Compound	Case	Theory	Remark	Result
gas-phase oxygen transfer Ru(PhEt) + N2O → RuO(PhEt) + N2	PhEt: ethylbenzene	ωB97M-V//ωB97X-D3(BJ) (ωB97X-V for some structures)	-	κ(Eckart, 100 °C) at the highest triplet-path TS 1; κ(Eckart, 200 °C) at the highest triplet-path TS 1; κ(Eckart, 300 °C) at the highest triplet-path TS 1; κ(Eckart, 400 °C) at the highest triplet-path TS 1
gas-phase reaction MoO2Br2 + SiH3NHSiH3 → MoO2(N(SiH3)2)Br + HBr	second reactant: a molecular model of an imide bridge; surface modeled: silicon nitride	ωB97M-V//ωB97X-D3(BJ)	-	Eckart tunneling correction factor for the highest transition state at 100 °C 1.3; Eckart tunneling correction factor for the highest transition state at 200 °C 1.2; Eckart tunneling correction factor for the highest transition state at 300 °C 1.1; Eckart tunneling correction factor for the highest transition state at 400 °C 1.1
the gas-phase abstraction Ir(acac)(cod) + H → Ir(cyclo[CH2CH2CHCHCH2CHCHCH])(acac) + H2	acac: acetylacetonate, cod: 1,5-cyclooctadiene	ωB97M-V//ωB97X-D3(BJ)	-	Eckart tunneling correction factor for the highest transition state at 100 °C 3.1; Eckart tunneling correction factor for the highest transition state at 200 °C 2; Eckart tunneling correction factor for the highest transition state at 300 °C 1.6; Eckart tunneling correction factor for the highest transition state at 400 °C 1.4
gas-phase ligand-exchange reaction MoO2Br2 + Al(C2H5)3 → MoO2(C2H5)Br + Al(C2H5)2Br	-	ωB97M-V//ωB97X-D3(BJ)	-	Eckart tunneling correction factor for the highest transition state at 100 °C 1; Eckart tunneling correction factor for the highest transition state at 200 °C 1; Eckart tunneling correction factor for the highest transition state at 300 °C 1; Eckart tunneling correction factor for the highest transition state at 400 °C 1
gas-phase reaction MoOF4 + SiH3NHSiH3 → Mo(N(SiH3)2)(OH)F4	second reactant: a molecular model of an imide bridge; surface modeled: silicon nitride	ωB97M-V//ωB97X-D3(BJ)	-	Eckart tunneling correction factor for the highest transition state at 100 °C 2.5; Eckart tunneling correction factor for the highest transition state at 200 °C 1.7; Eckart tunneling correction factor for the highest transition state at 300 °C 1.4; Eckart tunneling correction factor for the highest transition state at 400 °C 1.3
gas-phase ligand-exchange reaction TiCl4 + SiH2Cl2 → TiHCl3 + SiHCl3	-	ωB97M-V//ωB97X-D3(BJ)	-	Eckart tunneling correction factor for the highest transition state at 100 °C 1; Eckart tunneling correction factor for the highest transition state at 200 °C 1; Eckart tunneling correction factor for the highest transition state at 300 °C 1; Eckart tunneling correction factor for the highest transition state at 400 °C 1
oxidative addition W(CO)5(g) + H2O(g) → WH(OH)(CO)5(g)	-	ωB97M-V//ωB97X-D3(BJ)	-	Eckart tunneling correction factor for the highest transition state at 100 °C 2.9; Eckart tunneling correction factor for the highest transition state at 200 °C 1.9; Eckart tunneling correction factor for the highest transition state at 300 °C 1.5; Eckart tunneling correction factor for the highest transition state at 400 °C 1.3
gas-phase abstraction Mo((CH3)3CN)2(N(CH3)2)2 + H → Mo(CH3C(CH2)(CH3)N)((CH3)3CN)(N(CH3)2)2 + H2	-	ωB97M-V//ωB97X-D3(BJ)	-	Eckart tunneling correction factor for the highest transition state at 100 °C 3.7; Eckart tunneling correction factor for the highest transition state at 200 °C 2.2; Eckart tunneling correction factor for the highest transition state at 300 °C 1.7; Eckart tunneling correction factor for the highest transition state at 400 °C 1.5
gas-phase ligand exchange SiH3N(CH3)2 + Al(C2H5)3 → SiH3CH2CH3 + Al(N(CH3)2)(C2H5)2	-	ωB97M-V//ωB97X-D3(BJ)	-	Eckart tunneling correction factor for the highest transition state at 100 °C 1; Eckart tunneling correction factor for the highest transition state at 200 °C 1; Eckart tunneling correction factor for the highest transition state at 300 °C 1; Eckart tunneling correction factor for the highest transition state at 400 °C 1
gas-phase reaction of MoCl4 with (CH3)3CNH2 to form Mo((CH3)3CNH)Cl3 by proton transfer and HCl elimination	-	ωB97M-V//ωB97X-D3(BJ)	-	Eckart tunneling correction factor for the highest transition state at 100 °C 1.1; Eckart tunneling correction factor for the highest transition state at 200 °C 1; Eckart tunneling correction factor for the highest transition state at 300 °C 1; Eckart tunneling correction factor for the highest transition state at 400 °C 1
reaction of SiH2Cl2 with HN(CH3)2 to form SiHCl2N(CH3)2 and H2 in the gas phase	-	ωB97M-V//ωB97X-D3(BJ)	-	Eckart tunneling correction factor for the highest transition state at 100 °C 6.8; Eckart tunneling correction factor for the highest transition state at 200 °C 2.8; Eckart tunneling correction factor for the highest transition state at 300 °C 1.9; Eckart tunneling correction factor for the highest transition state at 400 °C 1.6
bimolecular gas-phase insertion step SiH2 + SiBr4 → SiH2BrSiBr3	-	ωB97M-V//ωB97X-D3(BJ)	-	Eckart tunneling correction factor for the highest transition state at 100 °C 1; Eckart tunneling correction factor for the highest transition state at 200 °C 1; Eckart tunneling correction factor for the highest transition state at 300 °C 1; Eckart tunneling correction factor for the highest transition state at 400 °C 1
MoO2Br2 + SiH4 → Mo(SiH3O)(OH)Br2 (addition, gas phase)	-	ωB97M-V//ωB97X-D3(BJ)	-	Eckart tunneling correction factor for the highest transition state on the singlet pathway at 100 °C 5.5; Eckart tunneling correction factor for the highest transition state on the singlet pathway at 200 °C 2.5; Eckart tunneling correction factor for the highest transition state on the singlet pathway at 300 °C 1.8; Eckart tunneling correction factor for the highest transition state on the singlet pathway at 400 °C 1.5
oxidative addition W(CO)5(g) + HCl(g) → WHCl(CO)5(g)	-	ωB97M-V//ωB97X-D3(BJ)	-	Eckart tunneling correction factor for the highest transition state at 100 °C 1; Eckart tunneling correction factor for the highest transition state at 200 °C 1; Eckart tunneling correction factor for the highest transition state at 300 °C 1; Eckart tunneling correction factor for the highest transition state at 400 °C 1
gas-phase reaction Ru(tmm)(CO)2 + Si(OOH)(OSiH3)3 → RuH(OOSi(OSiH3)3)(tmm)(CO)2	second reactant: a molecular model of a hydroperoxide; surface modeled: silica; tmm: trimethylenemethane	ωB97M-V//ωB97X-D3(BJ)	-	Eckart tunneling correction factor for the highest transition state at 100 °C 1.9; Eckart tunneling correction factor for the highest transition state at 200 °C 1.5; Eckart tunneling correction factor for the highest transition state at 300 °C 1.3; Eckart tunneling correction factor for the highest transition state at 400 °C 1.2
gas-phase abstraction Mo(PhEt)2 + OH → Mo(cyclo[C(CHCH3)CHCHCHCHCH])(PhEt) + H2O	PhEt: ethylbenzene	ωB97M-V//ωB97X-D3(BJ)	-	Eckart tunneling correction factor for the highest transition state at 100 °C 1; Eckart tunneling correction factor for the highest transition state at 200 °C 1; Eckart tunneling correction factor for the highest transition state at 300 °C 1; Eckart tunneling correction factor for the highest transition state at 400 °C 1
gas-phase abstraction Ir(acac)(cod) + OH → Ir(CH3C(O)CHC(CH2)O)(cod) + H2O	acac: acetylacetonate, cod: 1,5-cyclooctadiene	ωB97M-V//ωB97X-D3(BJ)	-	Eckart tunneling correction factor for the highest transition state at 100 °C 1; Eckart tunneling correction factor for the highest transition state at 200 °C 1; Eckart tunneling correction factor for the highest transition state at 300 °C 1; Eckart tunneling correction factor for the highest transition state at 400 °C 1
the gas-phase addition RuO4 + H2 → RuO2(OH)2	-	ωB97M-V//ωB97X-D3(BJ)	-	Eckart tunneling correction factor for the highest transition state at 100 °C 2.1; Eckart tunneling correction factor for the highest transition state at 200 °C 1.6; Eckart tunneling correction factor for the highest transition state at 300 °C 1.3; Eckart tunneling correction factor for the highest transition state at 400 °C 1.2
gas-phase reaction Ru(C2H5)Cp(CO)2 + Si(NH2)4 → Ru(NHSi(NH2)3)Cp(CO)2 + C2H6	second reactant: a molecular model of an amino group; surface modeled: silicon nitride	ωB97M-V//ωB97X-D3(BJ)	another of the model's groups binds in the highest saddle, which may lie too low	Eckart tunneling correction factor for the highest transition state at 100 °C 7.5; Eckart tunneling correction factor for the highest transition state at 200 °C 2.9; Eckart tunneling correction factor for the highest transition state at 300 °C 2; Eckart tunneling correction factor for the highest transition state at 400 °C 1.6
gas-phase reaction CoCp2 + Si(OH)4 → Co(OSi(OH)3)Cp + CpH	second reactant: a molecular model of a silanol, in a model with no Si-H; surface modeled: silica	ωB97M-V//ωB97X-D3(BJ)	-	Eckart tunneling factor at the highest transition state (100 °C, quartet path) 1; Eckart tunneling factor at the highest transition state (200 °C, quartet path) 1; Eckart tunneling factor at the highest transition state (300 °C, quartet path) 1; Eckart tunneling factor at the highest transition state (400 °C, quartet path) 1
oxidative addition Ru(CO)3(g) + N2H4(g) → Ru(NH2)2(CO)3(g)	-	ωB97M-V//ωB97X-D3(BJ)	spin-contaminated	Eckart tunneling correction factor for the highest transition state at 100 °C 0.99; Eckart tunneling correction factor for the highest transition state at 200 °C 0.95; Eckart tunneling correction factor for the highest transition state at 300 °C 0.93; Eckart tunneling correction factor for the highest transition state at 400 °C 0.93
gas-phase ligand metathesis Ir(acac)(CO)2 + SiCl4 → IrCl(CO)2 + SiCl3OC(CH3)(CHC(CH3)(O))	acac: acetylacetonate	ωB97M-V//ωB97X-D3(BJ)	-	Eckart tunneling correction factor for the highest transition state at 100 °C 1; Eckart tunneling correction factor for the highest transition state at 200 °C 1; Eckart tunneling correction factor for the highest transition state at 300 °C 1; Eckart tunneling correction factor for the highest transition state at 400 °C 1
the gas-phase protolysis Ru(EtCp)(dmpd) + N2H4 → Ru(NH2NH)(EtCp) + Hdmpd	Hdmpd: 2,4-dimethyl-1,3-pentadiene, dmpd: 2,4-dimethylpentadienyl	ωB97M-V//ωB97X-D3(BJ)	-	Eckart tunneling correction factor for the highest transition state at 100 °C 1; Eckart tunneling correction factor for the highest transition state at 200 °C 1; Eckart tunneling correction factor for the highest transition state at 300 °C 1; Eckart tunneling correction factor for the highest transition state at 400 °C 1
gas-phase reaction NH3 + Si(OCH3)(OSiH3)3 → Si(OH)(OSiH3)3 + CH3NH2	second reactant: a molecular model of a methoxy group; surface modeled: silica	ωB97M-V//ωB97X-D3(BJ)	-	Eckart tunneling correction factor for the highest transition state at 100 °C 1.4; Eckart tunneling correction factor for the highest transition state at 200 °C 1.2; Eckart tunneling correction factor for the highest transition state at 300 °C 1.1; Eckart tunneling correction factor for the highest transition state at 400 °C 1.1
gas-phase reaction HfCp2Cl2 + SiH3OH → Hf(OSiH3)Cp2Cl + HCl	second reactant: a molecular model of a lone silanol, in its smallest model; surface modeled: silica	ωB97M-V//ωB97X-D3(BJ)	-	Eckart tunneling correction factor for the highest transition state at 100 °C 1; Eckart tunneling correction factor for the highest transition state at 200 °C 1; Eckart tunneling correction factor for the highest transition state at 300 °C 1; Eckart tunneling correction factor for the highest transition state at 400 °C 1
oxidative addition RuCl2(CO)2(g) + HCl(g) → RuHCl3(CO)2(g)	-	ωB97M-V//ωB97X-D3(BJ)	-	Eckart tunneling correction factor for the highest transition state at 100 °C 1.1; Eckart tunneling correction factor for the highest transition state at 200 °C 1.1; Eckart tunneling correction factor for the highest transition state at 300 °C 1; Eckart tunneling correction factor for the highest transition state at 400 °C 1
the gas-phase ligand exchange SiH2Cl2 + AlH3 → SiH3Cl + AlH2Cl	-	ωB97M-V//ωB97X-D3(BJ)	-	Eckart tunneling correction factor for the highest transition state at 100 °C 1; Eckart tunneling correction factor for the highest transition state at 200 °C 1; Eckart tunneling correction factor for the highest transition state at 300 °C 1; Eckart tunneling correction factor for the highest transition state at 400 °C 1
MoOCl3 + H2O → Mo(OH)2Cl3 (addition, gas phase)	-	ωB97M-V//ωB97X-D3(BJ)	-	Eckart tunneling correction factor for the highest transition state at 100 °C 6.4; Eckart tunneling correction factor for the highest transition state at 200 °C 2.9; Eckart tunneling correction factor for the highest transition state at 300 °C 2; Eckart tunneling correction factor for the highest transition state at 400 °C 1.6
gas-phase ligand-exchange pathway from Ni(acac)2 + AlH3 to NiH(acac) + AlH2(acac)	acac: acetylacetonate	ωB97M-V//ωB97X-D3(BJ)	-	Eckart tunneling correction factor for the highest transition state at 100 °C 1; Eckart tunneling correction factor for the highest transition state at 200 °C 1; Eckart tunneling correction factor for the highest transition state at 300 °C 1; Eckart tunneling correction factor for the highest transition state at 400 °C 1
the gas-phase oxidative addition Rh(CH2CHCH2)(CO) + H2O → RhH(CH2CHCH2)(OH)(CO)	-	ωB97M-V//ωB97X-D3(BJ)	-	Eckart tunneling correction factor for the highest transition state at 100 °C 1.9; Eckart tunneling correction factor for the highest transition state at 200 °C 1.5; Eckart tunneling correction factor for the highest transition state at 300 °C 1.3; Eckart tunneling correction factor for the highest transition state at 400 °C 1.2
gas-phase ligand exchange Ru(C2H5)Cp(CO)2 + AlH3 → RuH(C2H5)(CO)2 + AlH2Cp	-	ωB97M-V//ωB97X-D3(BJ)	-	Eckart tunneling correction factor for the highest transition state at 100 °C 1; Eckart tunneling correction factor for the highest transition state at 200 °C 1; Eckart tunneling correction factor for the highest transition state at 300 °C 1; Eckart tunneling correction factor for the highest transition state at 400 °C 1
gas-phase reaction HCl + Si(OSiH3)3 → H + SiCl(OSiH3)3	second reactant: a molecular model of an E′ centre, which is a threefold Si with an unpaired electron; surface modeled: silica	ωB97M-V//ωB97X-D3(BJ)	-	Eckart tunneling correction factor for the highest transition state at 100 °C 1.1; Eckart tunneling correction factor for the highest transition state at 200 °C 1.1; Eckart tunneling correction factor for the highest transition state at 300 °C 1; Eckart tunneling correction factor for the highest transition state at 400 °C 1